Calculations on the Ag2O3Si (0 1 1) surface (P212121, no. 19) (top layer a half-occupied layer of Ag, then Ag) with DFT (r2SCAN) yield an outer atoms move out from slab middle (Ag) of -0.68 Å.
With r²SCAN with HSE06 band edges, we obtain for V_Be in As4BeGe2Zn (I-42m, no. 121) (at the defect's most favorable μ limit) (remark: further charges may be stable) a formation energy with Fermi level in mid gap of 1.73 eV.
With r²SCAN with HSE06 band edges, we obtain for interstitial H in ErCuS2 (Pnma) (in the growth that favours it most) a formation energy with Fermi level at valence band top (charge +1) of 0.39 eV, a formation energy with Fermi level at valence band top (charge 0) of 2.45 eV, a formation energy with Fermi level at valence band top (charge -1) of 3.63 eV and a formation energy with Fermi level at valence band top (charge -2) of 6.78 eV.
With DFT (r2SCAN), we obtain for the (001) surface of YbOs2Si2 (I4/mmm) (ending in Yb over Si) a work function of 2.44 eV.
Calculations on the (301) surface of Co8Pd (I4/mmm) (ending in Co8Pd over Co8Pd) with DFT (r2SCAN) yield a moment within spheres of topmost atoms (Co) of 2.03 μB and a moment within spheres of topmost atoms (Pd) of 0.31 μB.
With DFT (r2SCAN), we obtain for La and Mo on each other's sites in La6MoO12 (R-3) (charge: 0) an energy to exchange two nearby atoms of 1.45 eV.
With r²SCAN+rVV10 with HSE06 band edges, we obtain for N_Se in ordered MoSe0.5S1.5 (P3m1, no. 156) (at the defect's most favorable μ limit) a formation energy with Fermi level in mid gap of 1.10 eV.
With r²SCAN+rVV10 with HSE06 band edges, we obtain for Te_Ga in Ga2Se2Te (I41md, no. 109) (remark: further charges may be stable; From another starting structure this defect rearranged the whole cell, so a lower form exists, its energies are upper limits, and its levels may be wrong) a zero phonon line (electron capture at charge 0) of 1.38 eV, a relaxation energy (electron capture at charge 0) of 0.46 eV, a mean phonon energy (electron capture at charge 0) of 17 meV, a lower bound on the Huang Rhys factor (electron capture at charge 0) of 28.1, a classical barrier to nonradiative capture (electron capture at charge 0) of 0.45 eV and an emission peak if radiative (electron capture at charge 0) of 0.92 eV.